Simulation summary

Calculations on InGa3Al2P6 (P3m1) with r²SCAN yield a volume of 21.2 Å³/atom.
With r²SCAN, we obtain for ordered Sn0.5Si0.5O2 (Cmmm) (+3% equibiaxial strain in (001)) a volume of 10.3 Å³/atom.